Simulation summary

bare AlN(10-10), surface Al atom (bonded to 3 N, and to Ru of the adsorbate; 0.3 Å above the adsorbate-free surface's top heavy atom) beside intact adsorbed Ru(EtCp)2, coverage 0.59 per nm² by PBEsol ΔSCF on r²SCAN+rVV10 geometries (remark: its lab check passed, but had no case like this; partly dissociated, with a bond stretched by over 18%; its calibration, in a metal, may not carry over) → Al 2p3/2 BE (vs. E_vac of the adsorbate-free surface, one-point calibration to experiment) 77.70 eV